Simulation summary

formula	case	method	remark	result
the gas-phase reaction Hf(OH) → Hf + OH	-	a collision-limit estimate on ωB97M-V//PBE0-D3(BJ)	not checked against measurements; spin-orbit coupling is treated only roughly	log10 of the upper limit to the high-pressure-limit rate constant (s⁻¹) at 200 °C -42.7; log10 of the upper limit to the high-pressure-limit rate constant (s⁻¹) at 300 °C -32.5; log10 of the upper limit to the high-pressure-limit rate constant (s⁻¹) at 400 °C -25.4
hydrogenated amorphous silicon carbonitride (SiCN:H) with 21% H (modelled as Si46N32C26H28)	reaction Si-H + NH3 → Si-NH2 + H2 of one molecule with one Si-H bond, at one 1.49 Å bond picked for a low transition state, with the attacked Si bonded to 1 H and 3 N, and the leaving H to 1 Si	r²SCAN+rVV10	this method missed its lab check on reaction energies; the glass is a bond-switching model; this glass's gap and easiest reactions may be those of defects	reaction energy ΔE (from the isolated molecule and bare glass, byproduct released as gas, negative if favorable) -0.87 eV